Computed values

Within PBEsol, YKO$_2$ (space group No. 194) is found to have a formation energy of -2.87 eV per atom.
AlGaAgCuO$_4$ (space group No. 82) was studied in PBEsol+U (remark: doubtful: the cell and its end members may not have kept one structure), where its energy of mixing from Ag2GaAlO4 and Cu2GaAlO4 in the I-4 structure equals 19.60 meV/atom.
Within GFN1-xTB (tight binding), GeSi$_2$ (space group No. 164) (+1% biaxial strain in the (0001) plane, other dimensions held) is found to have a calculated smallest direct gap of 0.752 eV.
RuTa (space group No. 59) (on the lattice of MoRu) was studied in HSEsol, where its calculated band gap equals 0.00 eV.
Ni$_4$HfMg (space group No. 216) was studied in vdW-DF-C09, where its density of states within about 0.2 eV of the Fermi level equals 0.687 states/eV per atom.
Within PBEsol, HfAl$_2$MgO$_6$ (space group No. 146) is found to have a mean electron effective mass of 0.62 electron masses.
CoRu$_2$Ta (space group No. 123) was studied in r2SCAN, where its formation energy equals -0.15 eV per atom.
Within SCAN+rVV10, SiTe (space group No. 36) is found to have a calculated band gap of 0.67 eV. Measurements on SiTe (amorphous) find an optical gap of 1.24 eV (mobility edge to mobility edge transition, pump-probe reflectivity).